Simulation summary

With r2SCAN+rVV10, we obtain for a cluster of 3 Ni atoms on the bare AlN(101̄0) surface (no reaction with the surface) (remark: this method missed its lab check; the heaped form may be barely stable, or a saddle) an energy of the heaped or upright form less the flat-lying form of 0.90 eV.
Calculations on an In atom (neighbours O at 2.13, 2.13, 2.14, 2.27 and 2.29 Å; nearest metal In at 2.98 Å; 2.21 Å from the defect) at an O vacancy (charge +1; the missing O was bonded to 2 In and 2 Zn; nearest metals In at 2.0 Å, Zn at 2.1 Å, In at 2.2 Å, Zn at 2.9 Å and Zn at 3.5 Å) in a-In-Zn-O (cation ratio In:Zn = 1:2) with LAK on r2SCAN geometries (remark: a learned potential made the glass; it may ionize in a larger cell; this form is never the stable one in HSE06) yield a net s spin on the atom (in its PAW sphere) of 0.031 electrons, a net p spin on the atom (in its PAW sphere) of 0.024 electrons and a net d spin on the atom (in its PAW sphere) of 0.006 electrons.
Calculations on near-interface V_O, SiO₂ on the polar faces of GaN (a-SiO₂/GaN(0001̄) N-face, interface 2, 5.9 Å into the a-SiO₂, site bonded to 2 Si, EF = E_VBM(GaN), O₂ molecule reference) with HSE06 hybrid DFT (remark: one site in one model; not checked against measurements) yield a formation energy (charge 0) of 5.70 eV.
With RPBE//r2SCAN+rVV10, we obtain for the reaction O(surface) + 2 HF(g) → 2 F(surface) + H2O(g) on initially bare amorphous InGaZnO4, after replacing 7.7 O per nm² by 2 F each (1.16 nm² cell) (remark: not checked against measurements; a rebuilt layer, which a real surface needn't reach; one patch of a glass that a learned potential made) a mean reaction energy (from zero up to this coverage) of -1.16 eV and a mean reaction energy (from 6.0 per nm² up to this coverage) of -0.99 eV.
With HSE06 hybrid DFT, we obtain for V_OH defect (one H inside an O vacancy) in a-In-Ga-Zn-O with In:Ga:Zn = 1:1:4 (mean over 3 sites with 1 In and 3 Zn nearby) (remark: a learned potential made the glass; not checked against measurements; the RPA puts such levels lower in energy; some of its traps are shallow in r2SCAN, and may ionise in a larger cell) a transition level below conduction band (+1/-1) of -0.70 eV and a transition level below conduction band (+1/-1, after any downhill hop at each charge) of -0.81 eV.
With HSE06+D3(BJ)//r2SCAN+rVV10, we obtain for an isolated Co adatom on single-layer MoTe₂ (remark: the same calculation in r2SCAN+rVV10 missed its lab check on metal adatoms; the adatom is metastable, as it's lower once it enters or rearranges the surface) an adsorption energy from the free atom (negative if bound) of -1.292 eV.
With RPBE//rev-vdW-DF2, we obtain for the surface reaction Si(CH₃)(OC(CF₃)(CHC(CF₃)(O)))(ads) → SiOC(CF₃)(CHC(CF₃)(O))(ads) + CH₃(ads) on Cu(111) an activation barrier from the adsorbed reactant of 1.51 eV.
With B2GP-PLYP-D3(BJ)//ωB97X-D3(BJ), we obtain for the gas-phase dissociative electron attachment e⁻ + SiF(NMe2)2 → Si(NMe2)2 + F⁻ (remark: not checked against measurements) a thermochemical threshold energy at 0 K of 1.31 eV.